First-principles data

* TeAsBr (space group P3m1, No. 156): PET-MAD-S 1.6+D3(BJ) (machine-learned potential) (remark: without LO-TO splitting) highest Γ-point phonon frequency 227 cm^-1
* Nb₂IrAl₃ (space group P6₃/mmc, No. 194): PBEsol formation energy per atom -0.61 eV/atom
* CaLaZnSbO₆ (space group Cm, No. 8): SevenNet-0+D3(BJ) (machine-learned potential) K0 137 GPa
* Mg₂B (space group P-3m1, No. 164): PBEsol c33 101.4 GPa, c44 18.39 GPa, isotropically averaged Drude plasma energy 6.107 eV, ħω_p,ab 6.456 eV, unscreened plasma frequency along c 5.340 eV, (ρλ)_avg over directions 12.26 10⁻¹⁶ Ω m²
* Ag₂MnSiS₃Se (space group Cm, No. 8): PBEsol (remark: without LO-TO splitting) highest Γ-point phonon frequency 478 cm^-1
* Mg₂Cd₂STe₃ (space group Pmm2, No. 25): HSE06 lowest zone-centre optic mode frequency (negative when imaginary) 38.15 cm^-1
* BeHg6Se5Te2 (space group R3m): r2SCAN cell volume per atom 29.3 Å³ per atom
* MgSc₂Cd (space group P4/mmm, No. 123): LAK calculated Eg 0.00 eV